LaAuSn in P63mc; HSE06; bandgap calculated with spin–orbit coupling (SOC): 0.00 eV
Bi3 Fe3 O12 Sr1 Ti1 in R3; HSE06; bandgap calculated with spin–orbit coupling (SOC): 3.45 eV
barium gold arsenide (Ba2Au7As) in P-4m2; HSE06; bandgap calculated with spin–orbit coupling (SOC): 0.00 eV
gold gallium silicide (AuGaSi) in C2/m; r2SCAN; bandgap calculated with spin–orbit coupling (SOC): 0.00 eV
intermetallic La8PdPt5 in I-4; r2SCAN; bandgap calculated with spin–orbit coupling (SOC): 0.00 eV
Ba2 Ga1 S5 Te1 in Cmc2_1; HSE06; bandgap calculated with spin–orbit coupling (SOC): 0.00 eV
Y2ScPt7P3 in I-4m2; r2SCAN; bandgap calculated with spin–orbit coupling (SOC): 0.00 eV
yttrium nickel antimonide (YNiSb) in P6_3/mmc; HSE06; bandgap calculated with spin–orbit coupling (SOC): 0.00 eV